First-principles data

At the DFT-r2SCAN level, vacancy-assisted zinc migration in nickel monoaluminide (Pm-3m) (on the Al sublattice, in a pair with one Al vacancy) (remark: not checked against measurements) shows a vacancy–solute binding energy, positive for attraction of 0.08 eV.
According to DFT-PBEsol, interstitial O at the Σ7 (321)[-111] symmetric tilt grain boundary in bcc W (1 O per 0.38 nm² of GB, tension ⊥ GB, 0 K, fixed lateral cell, 60-site bicrystal, min. lateral size 5.5 Å, GB–GB distance 13 Å) (remark: not checked against measurements; usually a few % past an instability) has a theoretical strength σth (maximum normal stress in tension) of 30.6 GPa.
According to DFT-r2SCAN, an arsenic-on-gallium antisite defect in CuAu-I ordered In0.5Ga0.5As (+2 charge state, (001) monolayer superlattice of In and Ga planes approximating the largely random alloy) (remark: such values missed their lab check, which had only other elements; one k-point can split like atoms by about 0.3 eV) has an initial-state Ga 2p core-level shift (CLS) in binding energy vs. pristine bulk, mean over 4 atoms 4.2 Å from the defect centre of 0.51 eV and an initial-state In 3d core-level shift (CLS) in binding energy vs. pristine bulk, mean over 7 atoms 4.2 Å from the defect centre of 0.49 eV.
At the r2SCAN+rVV10 level, the band of the O-H stretch of hydrogen-bonded OH bonded to Si (the higher in wavenumber of 2 such; 2 modes per cell) at the reacting site after the step O-H* + SiMe3Cl → O-SiMe3* + HCl on amorphous SiO2 with a surface OH density of 4.1 nm⁻² (1.5 nm² per periodic cell) (remark: such values missed their lab check in r2SCAN+rVV10; one small patch, and a learned potential made the glass; the product may have lower forms) shows a harmonic band position averaged over modes with intensities as weights of 3595 cm⁻¹ and a harmonic wavenumber with deuterium substituted for hydrogen of 2619 cm⁻¹.
According to LAK on r2SCAN geometries, an O atom (bonded to 1 In and 3 Zn; 2.66 Å from the defect) at interstitial H (charge +1; as a hydroxyl; nearest metals Zn at 2.3 Å, Zn at 2.4 Å, Zn at 2.5 Å, Zn at 2.6 Å and Zn at 2.7 Å) in indium zinc oxide (amorphous, 1 In per 3 Zn) (remark: such values missed their lab check; a learned potential made the glass) has a C_Q (e²qQ/h) of ¹⁷O of -1.25 MHz.
At the HSE06 on r2SCAN+rVV10 geometries level, baddeleyite-type (P21/c) HfO2 with 4.69% of O sites left empty and no charge compensation of the vacancies (relaxed lattice, Hf32O61 simulation cell) (remark: not checked against measurements) shows a ΔE relative to the polar Pca2_1 phase of -56.9 meV per formula unit.
At the HSE06 on r2SCAN geometries level, an O atom (bonded to 4 In; 3.65 Å from the defect) at interstitial H (charge +1; as a hydroxyl; nearest metals In at 2.4 Å, In at 2.5 Å, In at 2.6 Å, In at 2.8 Å and In at 3.3 Å) in indium zinc oxide (amorphous, 5 In per 1 Zn) (remark: such values missed their lab check; a learned potential made the glass) shows a C_Q (e²qQ/h) of ¹⁷O of -3.11 MHz.
At the LAK with a full core hole on r2SCAN geometries level, the O atom (of those within 4 Å) whose 1s level changes most at an O vacancy (charge +2) in amorphous mixed oxide of indium, gallium and zinc in the atomic proportions 3:1:2 (remark: such values missed their lab check; a learned potential made the glass; some sites include a lasting rearrangement of the glass) shows an arithmetic mean of the oxygen K-edge onsets of 16 sites (defined at 0.25 Mb, 1 eV spectral broadening, energy axis calibrated with the measured ZnO peak) of 531.58 eV, a minimum O K-edge absorption onset over 16 sites (cross-section threshold 0.25 Mb, 1 eV broadening, calibrated to the measured ZnO peak) of 530.40 eV, an upper end of the range of oxygen K-edge onsets across 16 sites (defined at 0.25 Mb, 1 eV spectral broadening, energy axis calibrated with the measured ZnO peak) of 532.56 eV, a variability (1 SD) of the O K-edge absorption threshold across 16 sites of 0.57 eV, a spectral center of mass of the oxygen K-edge XAS within 528–548 eV, after 1 eV broadening and alignment to the measured ZnO peak, mean over 16 sites of 538.38 eV and a min E_centroid across 16 sites for O K-edge XAS (528–548 eV, 1 eV broadening, calibrated on the measured ZnO peak) of 537.77 eV.
According to DFT-HSE06, an indium substitutional on niobium in zeta-diniobium pentoxide (remark: a further charge may be stable) has a highest stable charge state of 0.00 e and a minimum stable charge q_min of -2 e.
According to PW6B95-D3(BJ)//ωB97X-D3(BJ), the gas-phase oxygen atom transfer reaction Co(CO)2(NO) + N2O → CoO(CO)2(NO) + N2 (remark: the same calculation in ωB97M-V missed its lab check on transition metals' reaction enthalpies; spin-contaminated; a species has a lower, rearranged form) has a ΔH of reaction at 298 K of -81.8 kJ mol⁻¹.
At the B2GP-PLYP-D3(BJ)//ωB97X-D3(BJ) level, the gas-phase ion-pair formation e⁻ + MoO2Cl2(py) → MoOCl2(py)⁺ + O⁻ + e⁻ (py: pyridine) (remark: not checked against measurements) shows a thermochemical threshold at 0 K of 11.37 eV.
According to DFT-r2SCAN, diffusion of the pair of substitutional As and a vacancy on Si sites along the Σ7 (321)[-111] symmetric tilt grain boundary in diamond-cubic Si (charge state 0) (remark: not checked against measurements) has a migration barrier along [-111] of 2.82 eV, a migration barrier along [1-45] of 2.82 eV, an excess migration barrier over bulk for the easiest direction of 1.68 eV and a migration barrier in the easiest direction minus the bulk's, plus the segregation energy of -0.76 eV.
According to rev-vdW-DF2, ZrCl4 adsorbed on Si-terminated ZrSi2(021) (axes c < a < b) has a shortest Zr–Si bond length between adsorbate and surface of 2.80 Å, a shortest bond from adsorbate Zr to surface Zr of 3.64 Å, a shortest Cl–Zr bond length between adsorbate and surface of 2.66 Å and a maximum Zr-Cl bond length within the adsorbate of 2.53 Å.
According to DFT (LDA), antipolar o-ZrO2 (Pbca) with C substituted at 12.5% of the cation sites (fully relaxed Zr28C4O64 supercell, one special quasi-random structure) (remark: not checked against measurements) has a ΔE relative to the monoclinic phase of 56.9 meV per formula unit.
At the r2SCAN+rVV10 level, a surface O atom (bonded to 3 Hf, and to Hf of the adsorbate; 1.0 Å below the adsorbate-free surface's top heavy atom) beside the adsorbed product of the step O-H* + HfI4 → O-HfI3* + HI on OH-terminated m-HfO2(-111) (terminal OH: 2.3 nm⁻², bridging OH: 2.3 nm⁻²) (coverage 0.76 × 10¹⁴ cm⁻²) (remark: the product may have lower forms) shows a smallest bond length d(O–Hf) of 2.09 Å, a largest bond length d(O–Hf) of 2.67 Å and an O–Hf(ads) bond length of 2.10 Å.
According to ωB97M-V//ωB97X-D3(BJ), the gas-phase dissociative electron attachment e⁻ + Rh(dmae)2 → Rh(dmae)⁻ + dmae (dmae: 2-dimethylaminoethoxo) (remark: not checked against measurements; a ground state's spin is unsure) has a thermochemical threshold at 0 K of 4.47 eV.
According to LAK on r2SCAN geometries, an O atom (bonded to 2 Ga and 2 Zn at 1.88 to 2.08 Å) in amorphous form of InGaZnO4 (sample 4, generated by quenching, no defect introduced) (remark: such values missed their lab check; a learned potential made the glass) has a C_Q (e²qQ/h) of ¹⁷O of 2.11 MHz.
At the r2SCAN+rVV10 level, wurtzite GaN with 33.3% Sb on the cation sublattice (fully relaxed Ga32Sb16N48 supercell, one special quasi-random structure) (remark: not checked against measurements) shows a cell parameter a of 3.292 Å and a c-axis lattice parameter of 5.587 Å.
At the r2SCAN on r2SCAN+rVV10 geometries level, a surface O atom (bonded to 2 Al, and to Si of the adsorbate; 0.2 Å above the adsorbate-free surface's top heavy atom) beside reacted SiH4 (split into SiH3 (on Al and O) and H (on Al)) on clean α-Al2O3(0001) slab (coverage 0.73 × 10¹⁴ cm⁻²) (remark: other products may be lower) shows a Bader effective charge of oxygen in the ground state of -1.68 e and a Bader atomic charge q(O) in the core-hole final state, hole charge counted of -0.98 e.
At the HSE06 on r2SCAN geometries level, an O atom (bonded to 2 In and 1 Ga; 2.72 Å from the defect) at interstitial H (charge -1; as a hydroxyl; nearest metals In at 2.4 Å, In at 2.4 Å, In at 2.5 Å, In at 2.9 Å and Ga at 3.0 Å) in amorphous In-Ga-Zn oxide (In:Ga:Zn = 4:1:1) (remark: such values missed their lab check; a learned potential made the glass; metals trap two of the electrons, and in HSE06 such forms are almost never as stable as charge +1; includes a lasting rearrangement of the glass) shows a C_Q (e²qQ/h) of ¹⁷O of 5.48 MHz.
At the LAK on r2SCAN geometries level, Ga-doped Si (Fd-3m, 7.7×10²⁰ cm⁻³, 1.56 at.% substitutional Ga) (periodic charge-neutral doping, pristine r2SCAN lattice constants, SOC not included) (remark: the same calculation in HSE06 missed its lab check) shows a calculated ΔEg (undoped host, same hole density, jellium background) of 0.016 eV, a hole optical effective mass (undoped host, same hole concentration, jellium background) of 0.382 m_0 and a bare plasma energy of the undoped host with the same number of holes in jellium of 1.67 eV.
According to PBE0-D3(BJ)//ωB97X-D3(BJ) (ωB97X-V for some structures), the gas-phase ligand-exchange reaction WCl6 + BH3 → WHCl5 + BH2Cl (remark: not checked against measurements; one step's saddle wasn't found in DFT) has a TS enthalpy at 298 K relative to separated reactants (singlet pathway, step 1 of 2) of 9.8 kJ mol⁻¹.
According to r2SCAN+rVV10, wurtzite GaN co-doped with Zn (12.5% of cation sites) and Zr (12.5% of cation sites) (fully relaxed Ga36Zn6Zr6N48 supercell, one special quasi-random structure) (remark: not checked against measurements) has a kt² of 7.3 %.
According to PBEsol (partly with r2SCAN force constants) + T-matrix and Boltzmann transport, substitutional arsenic in diamond-cubic germanium (Fd-3m) (q = +1, no scattering by free electrons or holes) (remark: the same calculation in r2SCAN missed its lab check on dopants that give free carriers; the host's gap nearly or wholly closes in this functional) has a phonon thermal conductivity at 300 K and a defect density of 1 × 10¹⁷ cm⁻³ of 49.9 W/m-K, a lattice thermal conductivity at 300 K for a defect concentration of 1 × 10¹⁸ cm⁻³ of 49.9 W/m-K, a kL (300 K, defect conc. 1e19 cm⁻³) of 49.7 W/m-K, a lattice thermal conductivity (LTC) with 1 × 10^20 defects/cm^3 at T = 300 K of 48.0 W/m-K and a κL at 300 K with 1 × 10²¹ defects/cm³ of 39.7 W/m-K.